Computed values

Compound & Symmetry & Case & Method & Mean atomic volume [A^3/atom] \\
\hline
Zn₅Te₂SSe₂ & P1 & P1-ordered, unlike-pair fraction 39% & DFT-PBEsol & 23.7 \\
Fe₃Ir₂Pt₄Ni₃ & P2/m & - & DFT-PBEsol & 13.0 \\
MgHf4TiNi6 & Imm2 & -0.5% biaxial strain in the (001) plane & CHGNet 0.3.0 (machine-learned potential) & 15.4 \\
CaCoS2O8 & C2/m & +0.5% uniaxial strain along [100] & MACE-MPA-0 (machine-learned potential) & 13.0 \\
Mo₂V₂C₃ & R3m & at 12 gigapascals & DFT-PBEsol & 9.9 \\
In₃Ga₄P₆As & R3m & (0001) plane strained biaxially by +2% & DFT-PBEsol & 23.4 \\
MgZn₄SSe₄ & R3m & (101̄0) plane strained biaxially by +1.5% & MACE-MPA-0 (machine-learned potential) & 24.1 \\
elpasolite Cs₂NaSmCl₆ & - & at 4 gigapascals & DFT-PBEsol & 27.1 \\